Simulation summary

Q: What does r2SCAN+rVV10 give for beryllium and titanium co-doped GaN, rocksalt phase, at 4.17% and 4.17% of the cation sites, respectively (stress-free, one quasi-random Ga44Be2Ti2N48 cell)?
A: The effective coordination of Ga atoms is 5.9, the mean bond length at Ga sites is 2.101 Å, the effective coordination of Ti atoms is 5.6, the mean bond length at Ti sites is 2.071 Å, the effective coordination of Be atoms is 3.0 and the mean bond length at Be sites is 1.718 Å.

Q: What does r2SCAN+rVV10 give for lithium and tantalum co-doped GaN, rocksalt phase, at 8.33% and 8.33% of the cation sites, respectively (stress-free, one quasi-random Ga40Li4Ta4N48 cell)?
A: The effective coordination of Ga atoms is 5.8, the mean bond length at Ga sites is 2.102 Å, the effective coordination of Ta atoms is 5.6, the mean bond length at Ta sites is 2.075 Å, the effective coordination of Li atoms is 5.9 and the mean bond length at Li sites is 2.217 Å.